{"formula": "BeCN2", "sg": "R3m", "xc": "TASK", "computed excess of the least direct gap over the band gap in TASK [eV]": 1.76}
{"formula": "BaCoSi₂O₆", "sg": "Cmme, no. 67", "xc": "r2SCAN+U", "volume [Å³/atom]": 14.3}
{"formula": "chalcopyrite copper indium selenide", "sg": "I4̄2d, no. 122", "xc": "HSE06", "computed band gap [eV]": 0.84, "experimental value": "band gap = 1.04 eV (chalcopyrite, 300 K)"}
{"formula": "NaMnCrBr₆", "sg": "R3, no. 146", "xc": "r2SCAN+U", "volume [Å³/atom]": 27.1}